At the MACE-MPA-0 (machine-learned potential) level, SnGe₄S₅ (space group I4/mmm) shows a lowest Γ-point phonon frequency excluding acoustic modes (imaginary reported as negative) of -105.6 cm⁻¹. According to DFT-LDA, wurtzite ZnO (space group P63mc) (+1.2% uniaxial strain along [0001]) has a lowest Γ-point phonon frequency excluding acoustic modes (imaginary reported as negative) of 87.78 cm⁻¹.